Calculated properties

[rev-vdW-DF2] reaction Al(iPr-amd)I* → Al(iPr-amd)* + I* on Al-terminated Ni2Al3(10-11), iPr-amd: N,N'-diisopropylacetamidinate: Al-I bond length in the transition state (breaking bond) = 3.08 Å, imaginary frequency of the transition state (magnitude, rigid slab) = 66 1/cm, net Bader charge of the adsorbate at the transition state = -0.61 e, ZPE(TS) − ZPE(reactant state) = 0.01 eV